crystal & space group & case & method & result \\
\hline
Al₅Y₃O₁₂ & Ia3̄d & migration of the Co interstitial, garnet, q=+3, unpaired electrons: 4 & r²SCAN & migration barrier (in all three dimensions) 0.99 eV \\
AgOF & P-1 & (001) surface, ending in half a plane of O over half a plane of O and Ag, from the bulk band edges & r²SCAN & electron affinity 4.74 eV \\